PdPtF₆ (space group R3̄, No. 148) was studied in r2SCAN and HSE06, where its highest polar LO phonon frequency equals 633 cm⁻¹.
KPr(SO4)2 (space group P-1) was studied in r2SCAN meta-GGA, where its highest polar LO phonon frequency equals 1257 cm⁻¹.
Sr₂CoN₂ (space group I4/mmm, No. 139) was studied in r2SCAN and HSE06, where its highest polar LO phonon frequency equals 820 cm⁻¹.
Mg₃MnO₄ (space group I4/mmm, No. 139) was studied in r2SCAN+U and HSE06, where its highest polar LO phonon frequency equals 683 cm⁻¹.
BaGeTeO₆ (space group P6̄c2, No. 188) was studied in r2SCAN meta-GGA, where its highest polar LO phonon frequency equals 734 cm⁻¹.
Bi3W2SbO12 (space group P1) was studied in r2SCAN meta-GGA, where its highest polar LO phonon frequency equals 992 cm⁻¹.
full-Heusler Sr₂AuBi was studied in r2SCAN and r2SCAN+rVV10, where its highest polar LO phonon frequency equals 123 cm⁻¹.
Within r2SCAN+rVV10 and HSE06, chromium(II) hydrazinium sulfate (space group P1̄, No. 2) is found to have a highest polar LO phonon frequency of 3437 cm⁻¹.
Within r2SCAN and r2SCAN+rVV10, SrAg₂SnSe₃S (space group P1, No. 1) is found to have a highest polar LO phonon frequency of 354 cm⁻¹.
Ag₂Al₂TeS₃ (space group C2, No. 5) was studied in r2SCAN meta-GGA, where its highest polar LO phonon frequency equals 475 cm⁻¹.
Ca₆RuN₅ (space group Cmcm, No. 63) was studied in r2SCAN and HSE06, where its highest polar LO phonon frequency equals 789 cm⁻¹.
RbPt₂Se₃ (space group R3̄m, No. 166) was studied in r2SCAN and r2SCAN+rVV10, where its highest polar LO phonon frequency equals 232 cm⁻¹.
CuSbTeO₆ (space group P3̄1c, No. 163) was studied in PBEsol+U, where its highest polar LO phonon frequency equals 657 cm⁻¹.
Within r2SCAN and HSE06, Zn2MnWN4 (space group I-42m) is found to have a highest polar LO phonon frequency of 820 cm⁻¹.
beryllium diphosphide (space group P4₁2₁2, No. 92) was studied in r2SCAN meta-GGA, where its highest polar LO phonon frequency equals 628 cm⁻¹.
orthorhombic barium bromide (space group Pnma, No. 62) was studied in r2SCAN and r2SCAN+rVV10, where its highest polar LO phonon frequency equals 171 cm⁻¹.
cobalt(III) fluoride (space group C2/c, No. 15) was studied in r2SCAN+U and HSE06, where its highest polar LO phonon frequency equals 690 cm⁻¹.
Within r2SCAN meta-GGA, AgZrO(PO₄) (space group C2/c, No. 15) is found to have a highest polar LO phonon frequency of 1115 cm⁻¹.
Sr₉Ni₇O₂₁ (space group R3̄c, No. 167) was studied in r2SCAN+U and HSE06, where its highest polar LO phonon frequency equals 693 cm⁻¹.
Rb₂SeCl₆ (space group Fm3̄m, No. 225) was studied in r2SCAN and r2SCAN+rVV10, where its highest polar LO phonon frequency equals 321 cm⁻¹.
LaInF6 (space group Fm-3m) was studied in r2SCAN meta-GGA (remark: has imaginary modes), where its highest polar LO phonon frequency equals 563 cm⁻¹.
Within r2SCAN meta-GGA, FeSi₄As₄ (space group P1, No. 1) is found to have a highest polar LO phonon frequency of 441 cm⁻¹.
Cs₇Ni₄F₁₅ (space group P2₁/c, No. 14) was studied in r2SCAN+U and HSE06, where its highest polar LO phonon frequency equals 469 cm⁻¹.
Within r2SCAN+U and PBEsol+U, Ba₃CoMn₂O₉ (space group C2/m, No. 12) is found to have a highest polar LO phonon frequency of 726 cm⁻¹.
Ba₂MoO₅ (space group P1, No. 1) was studied in r2SCAN meta-GGA, where its highest polar LO phonon frequency equals 895 cm⁻¹.
Within r2SCAN meta-GGA, Y₃AgO₆ (space group P1̄, No. 2) is found to have a highest polar LO phonon frequency of 655 cm⁻¹.
MgZnTe₂ (space group P4̄m2, No. 115) was studied in r2SCAN and r2SCAN+rVV10, where its highest polar LO phonon frequency equals 306 cm⁻¹.
BeAs₂ (space group C2/c, No. 15) was studied in r2SCAN meta-GGA, where its highest polar LO phonon frequency equals 599 cm⁻¹.
Within r2SCAN meta-GGA, MgHfN₂ (space group I4₁/amd, No. 141) is found to have a highest polar LO phonon frequency of 723 cm⁻¹.
InSiO₃ (space group P3̄1m, No. 162) was studied in r2SCAN meta-GGA, where its highest polar LO phonon frequency equals 921 cm⁻¹.
SrLaFeRuO₆ (space group Pc, No. 7) was studied in r2SCAN+U and HSE06, where its highest polar LO phonon frequency equals 741 cm⁻¹.
wurtzite lithium iodide was studied in r2SCAN and r2SCAN+rVV10, where its highest polar LO phonon frequency equals 339 cm⁻¹.